| formula | symmetry | case | functional | distance between chromium and its closest atom in the bulk, charge -1 [Å] | q_Löwdin(Cr), bulk, defect charge -1 [e] | Hirshfeld-projected atomic moment of chromium in the bulk for defect charge -1 [μ_B] |
|---|---|---|---|---|---|---|
| gallium arsenide GaAs | F-43m, No. 216 | Cr_Ga at the perfect screw dislocation, Burgers vector 1/2⟨110⟩, line along ⟨110⟩, core structure: glide set, reconstructed with a double period, one defect per 16.0 Å of line | r2SCAN | 2.46 | 0.86 | 3.57 |